{"compound": "freestanding Hf0.5Zr0.5O2 membrane with (001) faces and 6 cation layers, derived from the tetragonal P42/nmc polymorph", "system": "indexed on a 3.6 × 3.6 × 5.2 Å cell, Hf and Zr in alternate planes, with 4 H2O taken up on each face per 26 Å² cell", "method": "PBEsol on r2SCAN+rVV10 geometries", "remark": "not checked against measurements; it may have no barrier to the lower form; some molecules are loosely bound and turn easily; sensitive to the arrangement of H; only metastable", "magnitude of the difference between its faces' vacuum levels [eV]": 0.08}